Calculated properties

crystal; case; theory; calculated largest gap near EF [eV]; calculated energy of the lowest unoccupied state relative to the highest occupied state [eV]; total magnetization of the cell [Bohr magnetons]; largest on-site spin moment [Bohr magnetons]; observed
stannite CZTSe; substitutional molybdenum on the tin site, on 1 of 5 sublattice sites; HISS; 1.401; 1.401; 2; 1.636; undoped Cu2ZnSnSe4 (kesterite): band gap 1.0 eV (direct)